First-principles data

- Ti-W-Co compound Ti4WCo (Cmmm, No. 65): HISS+SOC mean atomic volume 15.3 Å³/atom
- Sb2SSeTe (C2/m, No. 12), -1% biaxial strain in the (100) plane: rev-vdW-DF2 distance from Te to its farthest first-shell neighbor 2.999 Å, strain along the (100) plane normal 1.105 %
- copper gallium manganese selenide CuGa4MnSe8 (R3m, No. 160), +3% biaxial strain in the (0001) plane: PBEsol strain along the (0001) plane normal -1.997 %
- Te2Se (P63mc): HSE06+D3 calculated direct gap Eg,dir 0.923 eV
- Au-Zn-Ga compound AuZn2Ga (P4/mmm, No. 123): PET-OMAD-S (machine-learned potential) C11 90.48 GPa, C12 95.79 GPa, C13 79.98 GPa, C33 216.4 GPa, C44 42.18 GPa
- Zr-Co compound ZrCo7 (Fm-3m, No. 225): r2SCAN formation energy from the elements 0.03 eV atom⁻¹
- titanium cobalt sulfide Ti4CoS8 (C2/m, No. 12): PBEsol mean density of states in a window of roughly ±0.4 eV centred on EF 0.438 states/eV per atom, degree of spin polarisation around EF -4.22 %, largest local spin magnetic moment μ_spin 0.574 μ_B
- MnSn2 (manganese distannide) (I4/mmm, No. 139): MS-B86bl (remark: not the ground state) magnetic moment per atom 1.30 μB per atom
- V-Cu compound VCu8 (I4/mmm, No. 139): r2SCAN+D3(BJ) (remark: not the ground state) formation energy from the elements 0.09 eV atom⁻¹
- Ba2Rh2Zn (C2/c): PET-MAD-S 1.6 (machine-learned potential) incompressibility 59 GPa
- TiCo2PtSi4 (Pm): r2SCAN formation energy from the elements -0.37 eV atom⁻¹
- CdZn3Hg2Mg2S8 (Pm, No. 6): PBEsol onset energy of strong light absorption (abs. coeff. 10/μm) 2.799 eV, reflectance (589 nm) 21.82 %, n at 589 nm 2.724, absorption index k at 589 nm 0.262, n at 193 nm 2.351, absorption index k at 193 nm 1.845
- 1T-platinum disulphide: BEEF-vdW (remark: doubtful: it relaxed to a cell whose proportions differ from the given one's by over 8%) formation energy from the elements -0.37 eV atom⁻¹ [lab value: formation enthalpy = -108.8 kJ/mol]
- Ta-W compound TaW3 (Immm, No. 71): PET-OMAD-S (machine-learned potential) incompressibility 264 GPa
- indium aluminum antimonide InAl5Sb6 (Pm, No. 6): LDA directional harmonic mean hole mass ⟨1/mh*⟩⁻¹ 0.159 m_0
- Chevrel-phase Mo3S4, +3% shear strain between [11-20] and [0001]: MACE-MPA-0 (machine-learned potential) strain energy per atom 1.104 meV atom⁻¹, shear component of the stress tensor 0.628 GPa
- Ni-Al compound Ni7Al (I4/mmm, No. 139): PBEsol unit cell dimension a 3.488 Å, unit-cell parameter c 13.96 Å, crystallographic density Dx 8.558 g/cm3, mean NN distance 2.443 Å
- Sn3GeO8 (C222, No. 21): r2SCAN mean atomic volume 12.7 Å³/atom
- titanium chromium phosphide TiCrP (P-62m, No. 189), +2.4% biaxial strain in the (0001) plane: optB88-vdW calculated E_gap 0.00 eV
- sodium silver gallium telluride NaAgGa2Te4 (I-42m, No. 121): MACE-MPA-0 (machine-learned potential) mean atomic volume 33.6 Å³/atom
- Ca2OSe (P4/nmm, No. 129): LDA mean atomic volume 19.5 Å³/atom
- beryllium zinc sulfide Be2Zn3S5 (R3m, No. 160), -1.2% uniaxial strain along [0001]: r2SCAN strain energy per atom 1.257 meV atom⁻¹, uniaxial stress σ (positive in tension) -1.794 GPa
- TiMn5Ge2 (P-4m2), at 12 GPa: r2SCAN (remark: doubtful) mean atomic volume 11.8 Å³/atom
- Lu3Se2S (Immm): r2SCAN crystallographic density Dx 9.286 g/cm3, mean NN distance 2.693 Å, unit cell dimension a 3.902 Å, cell parameter along the b axis 5.509 Å, unit-cell parameter c 11.89 Å, average distance from the Lu site to its 6 nearest neighbors 2.778 Å